Computed values

(110)-oriented SrPdTe surface (space group I41md, tetragonal), thickness t = 18.8 Å / SCAN+rVV10 / electron affinity: 3.25 eV
Sr2SnS3 (space group C2/c) / PET-MAD-S 1.6 (machine-learned potential) / E_form: -1.81 eV per atom
IrCoGe2 (space group Fm-3m, cubic), substitutional indium impurity at the germanium site, sublattice concentration 1/16 / PBEsol / net magnetic moment of the simulation cell (spin only): 11.45 Bohr magnetons / largest single-site spin moment (m_max): 1.161 Bohr magnetons
ordered In0.5Ga0.5Te (space group P-3m1, trigonal), 2D sheet, 1-layer-thick film / HISS (remark: doubtful) / electron affinity: 3.74 eV
MgPtSi (space group Pnma, orthorhombic), substitutional aluminum impurity at the silicon site, sublattice concentration 1/16 / PET-OMat-S (machine-learned potential) / ΔE_sub: -0.29 eV
RbO2 (space group C2/c), (010) surface, 9.0 Å film / PBEsol / surface energy γ: 0.25 J m⁻²
Ag7In3 (space group C2/m, monoclinic) / BEEF-vdW (remark: doubtful: it includes the strain energy of another functional's geometry) / E_form: 0.01 eV per atom
Ag2CuAl2 (space group R3m, rhombohedral) / r2SCAN / mean density of states in a window of roughly ±0.4 eV centred on E_F: 0.278 states/eV per atom
Rh3Cu4 (space group I4/mmm, tetragonal) / vdW-DF-cx / mean density of states in a window of roughly ±0.4 eV centred on E_F: 1.004 states/eV per atom
Ag3ZnAl6 (space group P-3m1, trigonal) / vdW-DF2 / mean density of states in a window of roughly ±0.2 eV centred on E_F: 0.309 states/eV per atom
(100)-oriented MgSeO4 surface (space group I-4, tetragonal), thickness t = 13.5 Å / PBEsol / electron affinity: 5.01 eV
KAg2PSe4 (space group I-42m, tetragonal) / r2SCAN+rVV10 / E_form: -0.46 eV per atom